Formula, System, Functional, Remark, Result
bixbyite In2O3, "Mn_In defect, +1 charge state, spin-3/2, at the In site with 6 O neighbors at an average distance of 2.18 Å, near-S6 symmetry", PBEsol on HSE06 geometries, -, spin population summed over all In atoms 0.06 electrons; spin population summed over all Mn atoms 2.84 electrons; spin population summed over all O atoms 0.11 electrons
InP, "V_In defect, charge state 0, total spin 1/2, point group approx. Cs", PBEsol on HSE06 geometries, "a lower, rearranged state exists; the state is in doubt", spin population summed over all In atoms 0.60 electrons; spin population summed over all P atoms 0.40 electrons